Calculations on hexagonal RbTe [No. 189] with DFT-HSE06 yield an energy of formation of -0.96 eV per atom. Calculations on orthorhombic YSI [No. 59] with r²SCAN+D3(BJ) yield an energy of formation of -2.27 eV per atom. Calculations on Zn2Ga3Al3 [Immm] with DFT-PBEsol yield an energy of formation of 0.03 eV per atom. Calculations on a nanosheet of monoclinic TiSn3S8 [No. 10] (layer count 1) with r²SCAN+D3(BJ) yield an energy of formation of -0.72 eV per atom. In experiments on In2O3 (R-3c), the formation enthalpy is -925.92 kJ/mol (α, 298 K). With LAK, we obtain for corundum-type In2O3 [R-3c] (remark: doubtful: it includes the strain energy of another functional's geometry) an energy of formation of -2.00 eV per atom. Calculations on triclinic NiV2F12 [No. 2] with rVV10 yield an energy of formation of -2.64 eV per atom. Calculations on rhombohedral Ta2Nb5 [No. 166] with DFT-HSE06 (remark: doubtful: it includes the strain energy of another functional's geometry) yield an energy of formation of 0.00 eV per atom. Calculations on tetragonal CrPd8 [No. 139] with PET-OMat-S (machine-learned potential) (remark: not the ground state) yield an energy of formation of -0.06 eV per atom. Experimentally, ZnTiO3 (R-3) has a formation enthalpy of -309.1 kcal/mol (298 K). With RPA@r²SCAN, we obtain for LiNbO3-type zinc metatitanate [No. 161] (remark: doubtful: it includes the strain energy of another functional's geometry) an energy of formation of -2.60 eV per atom. With PET-OMat-S (machine-learned potential), we obtain for orthorhombic Cd3Zn2Se2Te3 [No. 44] an energy of formation of -0.52 eV per atom. With r²SCAN+SOC, we obtain for tetragonal Mg4Y5Zn [No. 123] (remark: doubtful: it includes the strain energy of another functional's geometry) an energy of formation of -0.18 eV per atom. Calculations on orthorhombic Sc2InN [No. 63] with PET-OMAD-S (machine-learned potential) yield an energy of formation of -1.28 eV per atom. With DFT-PBEsol, we obtain for monoclinic Fe12Ir2AlSn [No. 10] an energy of formation of -0.02 eV per atom. With SOGGA, we obtain for rhombohedral CdIn4As4Se [No. 160] an energy of formation of -0.21 eV per atom. With r²SCAN+rVV10, we obtain for tetragonal MnPt7Si2 [No. 139] (remark: not the ground state; doubtful: it includes the strain energy of another functional's geometry) an energy of formation of -0.67 eV per atom. With PET-OMAD-S (machine-learned potential), we obtain for orthorhombic Ta3Mo [No. 74] an energy of formation of -0.07 eV per atom. Calculations on triclinic W4Mo4CoNi [No. 1] with DFT-r2SCAN yield an energy of formation of 0.19 eV per atom. With DFT-PBEsol, we obtain for tetragonal CeRuAsO [No. 129] an energy of formation of -1.87 eV per atom. Experiment gives Co2Al5 (P63/mmc) a formation enthalpy of -70 kcal/mol (298 K). With BLYP, we obtain for hexagonal Co2Al5 [No. 194] (remark: doubtful: it includes the strain energy of another functional's geometry) an energy of formation of -0.47 eV per atom. With DFT-PBEsol, we obtain for rhombohedral Au4In3SbO8 [No. 166] an energy of formation of -0.95 eV per atom. With r²SCAN+SOC, we obtain for orthorhombic Cu2Au2In5Sn3 [No. 42] (remark: doubtful: it includes the strain energy of another functional's geometry) an energy of formation of -0.13 eV per atom. Calculations on hexagonal TiMo7N8 [No. 187] with r²SCAN+SOC (remark: doubtful: it includes the strain energy of another functional's geometry) yield an energy of formation of -0.65 eV per atom. Calculations on hexagonal ScPd6PbGe [No. 174] with WC yield an energy of formation of -0.50 eV per atom. Calculations on orthorhombic Sr3ZnIn [No. 63] with PET-MAD-S 1.6 (machine-learned potential) yield an energy of formation of -0.31 eV per atom. With PET-MAD-S 1.6 (machine-learned potential), we obtain for tetragonal HfPd2In [No. 123] an energy of formation of -0.68 eV per atom. Calculations on monoclinic ZrTiSb2 [No. 4] with r²SCAN+SOC yield an energy of formation of -0.65 eV per atom. Calculations on orthorhombic RbNaCdTe2 [No. 66] with DFT (LDA) (remark: doubtful: it includes the strain energy of another functional's geometry) yield an energy of formation of -0.77 eV per atom. With MACE-MPA-0 (machine-learned potential), we obtain for rhombohedral Ca2Pd3Si [No. 166] an energy of formation of -0.80 eV per atom. Calculations on Hf2Ti3CN4 [I4mm] with DFT-PBEsol yield an energy of formation of -1.70 eV per atom. Calculations on tetragonal Rb2CdF4 [No. 139] with DFT-HSE06 yield an energy of formation of -2.61 eV per atom. With mBEEF, we obtain for rhombohedral Sc2Co3Al [No. 166] (remark: doubtful: it includes the strain energy of another functional's geometry) an energy of formation of -0.37 eV per atom. With WC, we obtain for orthorhombic BaCaGe [No. 62] an energy of formation of -0.73 eV per atom.